Calculated properties

r²SCAN, for the best-conducting or the mean polarisation predicts that Ba₂RhCd in No. 11 (remark: above a zero of ε1 at 0.81 eV that is too damped to count) has an energy of the lowest plasmon for the best-conducting or the mean polarisation of 8.19 eV. r²SCANh predicts that PbTi3O7 in P21/m (remark: without LO-TO splitting) has a highest zone-center phonon of 842 cm-1.